DFT results

## AlPt₂ (Pnma)
rev-vdW-DF2 results
remark: not checked against measurements
Gibbs free energy of formation at 200 °C (harmonic approximation): -0.847 eV/atom
Gibbs free energy of formation at 300 °C (harmonic approximation): -0.846 eV/atom
Gibbs free energy of formation at 400 °C (harmonic approximation): -0.844 eV/atom

## ZnI2 (I41/acd)
RPBE//rev-vdW-DF2 results
remark: not checked against measurements
Gibbs energy of formation, harmonic approximation, 200 °C, I2 pressure 1 bar, from solid Zn: -0.373 eV/atom
Gibbs energy of formation, harmonic approximation, 300 °C, I2 pressure 1 bar, from solid Zn: -0.322 eV/atom
Gibbs energy of formation, harmonic approximation, 400 °C, I2 pressure 1 bar, from solid Zn: -0.272 eV/atom

## Hf₃Si₂ (P4/mbm)
RPBE//rev-vdW-DF2 results
remark: not checked against measurements
Gibbs free energy of formation at 200 °C (harmonic approximation): -0.756 eV/atom
Gibbs free energy of formation at 300 °C (harmonic approximation): -0.752 eV/atom
Gibbs free energy of formation at 400 °C (harmonic approximation): -0.748 eV/atom

## A15 Mo₃Si (Pm-3n)
r2SCAN+rVV10//rev-vdW-DF2 results
remark: not checked against measurements
Gibbs free energy of formation at 200 °C (harmonic approximation): -0.339 eV/atom
Gibbs free energy of formation at 300 °C (harmonic approximation): -0.339 eV/atom
Gibbs free energy of formation at 400 °C (harmonic approximation): -0.338 eV/atom

## fluorite-type H₂Nb
r2SCAN+rVV10//rev-vdW-DF2 results
remark: not checked against measurements
Gibbs energy of formation, harmonic approximation, 200 °C, H₂ pressure 1 bar, from solid Nb: -0.037 eV/atom
Gibbs energy of formation, harmonic approximation, 300 °C, H₂ pressure 1 bar, from solid Nb: 0.012 eV/atom
Gibbs energy of formation, harmonic approximation, 400 °C, H₂ pressure 1 bar, from solid Nb: 0.061 eV/atom

## Ti3P-type SiTa₃
r2SCAN+rVV10//rev-vdW-DF2 results
remark: not checked against measurements
Gibbs free energy of formation at 200 °C (harmonic approximation): -0.468 eV/atom
Gibbs free energy of formation at 300 °C (harmonic approximation): -0.463 eV/atom
Gibbs free energy of formation at 400 °C (harmonic approximation): -0.459 eV/atom

## Rh₅Si₃ (Pbam)
r2SCAN+rVV10//rev-vdW-DF2 results
remark: not checked against measurements
Gibbs free energy of formation at 200 °C (harmonic approximation): -0.792 eV/atom
Gibbs free energy of formation at 300 °C (harmonic approximation): -0.794 eV/atom
Gibbs free energy of formation at 400 °C (harmonic approximation): -0.797 eV/atom

## Pd2Si (P-62m)
rev-vdW-DF2 results
remark: not checked against measurements; counts from a falsely ferromagnetic state of an element
Gibbs free energy of formation at 200 °C (harmonic approximation): -0.686 eV/atom
Gibbs free energy of formation at 300 °C (harmonic approximation): -0.690 eV/atom
Gibbs free energy of formation at 400 °C (harmonic approximation): -0.693 eV/atom